Calculated properties

compound & space group & case & theory & result \\
\hline
Ba2SrHf3O9 & Cmmm & - & GGA-PBE & mean atomic volume 14.6 Å^3/atom \\
Mn2AuIn & P4/mmm & +2% biaxial strain in the (110) plane, other dimensions held & MACE-MPA-0 (machine-learned potential) & energy difference ΔE with respect to the unstrained lattice 7.949 meV/atom; mean in-plane stress σ∥ (positive = tensile) 3.462 GPa \\